First-principles data

Within r²SCAN, the (001) surface of InO(OH) in Pmn21 (remark: may be polar) is found to have an E_surf of 0.9 J/m2. Zr5Mg2O12(10-2) in P1 was studied in r²SCAN, where its E_surf equals 1.1 J/m2. Within r2SCAN+rVV10, BeZnTe2(102) in I-42d is found to have an E_surf of 0.5 J/m2. In2Ag2SeS3(11-1) in C2 was studied in r2SCAN+rVV10, where its E_surf equals 0.5 J/m2. Within r²SCAN, the (001) surface of HfZrC in Imma is found to have an E_surf of 1.9 J/m2. Within r²SCAN, the (1-11) surface of Zn8Be8Ge16PN31 in P1 (remark: perhaps lowered by a distortion) is found to have an E_surf of 2.1 J/m2. Within r²SCAN, Cu3Gd12BaO23F(100) in P1 (remark: may be polar) is found to have an E_surf of 1.0 J/m2. Within r²SCAN, GaIn5Rh3Te(100) in Fmm2 is found to have an E_surf of 0.9 J/m2.